Computed values

When an F atom (in BF2; bonded to B; one of 2 alike) of reacted BF3 (split into BF2 (on Co) and F (on Si)) on clean CoSi$_{2}$(111) with the surface stacking sequence Si/Co/Si (coverage 0.91 per nm²) is calculated with PBEsol ΔSCF on r²SCAN+rVV10 geometries (remark: its lab check passed, but had no case like this; other products may be lower), the binding energy of the F 1s photoemission line (zero at the Fermi level, calibrated using one measured line) is 685.53 eV. We ran transition-state theory on rev-vdW-DF2//r²SCAN+rVV10 on the reaction O-H* + MoO2Br2 → O-MoO2Br* + HBr on hydroxylated monoclinic ZrO2(-111), with 4.5 bridging OH per nm² (1.33 nm² cell, gas at 10 Pa) (remark: this method missed its lab check on sticking probabilities; with estimated vibrations) and found that its log10 of the backward rate constant (s⁻¹) at 250 °C is 10.3 and its log10 γ (γ = reaction probability per collision) at 250 °C is 0.0. We ran transition-state theory on HSE06-D3(BJ)//r²SCAN+rVV10 on the reaction [C2H3O2]* + MoCl5 → Cl* + [C2H3O2]MoCl4* at a full inhibitor layer of acetic acid (bound by AcOH + OH* → C2H3O2* + H2O; 5.6 per nm²) on Cu2O(100) with 5.6 bridging OH per nm² (a model of copper's native oxide) (1.43 nm² cell, gas at 10 Pa) (remark: not checked against measurements; from a constrained structure, not a true saddle; its electronic state is in doubt; the top may be a constrained point on the way into the layer; with estimated vibrations) and found that its k$_{B}$ T² d ln k/dT for the reaction from the adsorbed state at 400 °C is 0.88 eV, its base-10 logarithm of the unimolecular rate constant from the adsorbed state in s⁻¹ at 400 °C is 5.9, its log10 of the backward rate constant (s⁻¹) at 400 °C is 4.0 and its base-10 logarithm of the per-site forward rate in s⁻¹ at 400 °C, assuming no reverse reaction is -1.1. When the reaction Ru(chd)(CO)3 → C9H7O3Ru* + H* (by C-H scission; Ru(chd)(CO)3 = tricarbonyl(1,3-cyclohexadiene)ruthenium) at a full inhibitor layer of butanethiol (bound by BuSH → C4H9S* + ½ H2; 5.7 per nm²) on bare Ru(0001) (1.57 nm² cell) is calculated with optB88-vdW//r²SCAN+rVV10 (remark: not checked against measurements; from a constrained structure, not a true saddle), the transition-state energy relative to the separated reactants is 5.45 eV, the activation barrier from the adsorbed state is 6.06 eV and the change in transition-state energy on inhibition, inhibited minus uninhibited, most favourable site on each surface is 7.58 eV.